Simulation summary

compound	case	method	remark	result
a free-standing (110) film of 6 cation layers cut from tetragonal (P42/nmc) HfO2	indexed on a 3.6 × 3.6 × 5.2 Å cell, with 2 NH3 taken up on each face per 26 Å² cell	one-shot HSE06 on r2SCAN+rVV10 orbitals and geometries	not checked against measurements; the film left that phase as it relaxed, and what it became depends on the search; the phase may yet survive in DFT; sensitive to the arrangement of H; the k-mesh can miss a band edge	ionisation energy (mean of both faces) 4.56 eV
a free-standing (100) film of 6 cation layers cut from polar orthorhombic (Pca21) ZrO2	polar axis c, with 1 × (O replaced by NH) on each face per 26 Å² cell	r2SCAN+rVV10	not checked against measurements; sensitive to the arrangement of H; the k-mesh can miss a band edge	ionisation energy (mean of both faces) 5.73 eV; average electron affinity (EA) of the top and bottom surfaces 2.64 eV; theoretical bandgap energy (counting any surface states) 3.09 eV
T-phase (P42/nmc) Hf0.5Zr0.5O2 (112) film with 8 layers of metal ions and vacuum on both sides	layered order with alternate Hf and Zr planes, 3.6 × 3.6 × 5.2 Å reference cell for indices, +1.5% biaxial lattice strain, no surface passivation	one-shot HSE06 on r2SCAN+rVV10 orbitals and geometries	not checked against measurements; it may have no barrier to the lower form; only metastable; the k-mesh can miss a band edge	ionisation energy (mean of both faces) 7.01 eV; average electron affinity (EA) of the top and bottom surfaces 1.96 eV; theoretical bandgap energy (counting any surface states) 5.06 eV